Simulation summary

crystal & space group & theory & result \\
\hline
HfCrN2 & P3m1 & PET-OMat-S (machine-learned potential) & atomic volume 13 Å^3/atom \\
Cu2ScAlO4 & P-3m1 & HSE & calculated bandgap energy 3.3 eV \\